First-principles data

r²SCAN on r²SCAN+rVV10 geometries gives the reaction Si-C + H2S → Si-SH + H-C of one molecule with one Si-C bond in hydrogenated amorphous silicon carbon nitride (SiCN:H) with 39 at.% H (model composition Si<sub>36</sub>N<sub>22</sub>C<sub>28</sub>H<sub>54</sub>) (attack at the Si of one SiN1C3 unit, 1.9 Å bond taken as typical, leaving C attached to 1 H and 3 Si at 104°, 110° and 121° to this bond) (remark: not checked against measurements; the glass is a bond-switching model) an energy of the pre-reaction complex relative to the gas-phase molecule and the bare glass of 1.27 eV.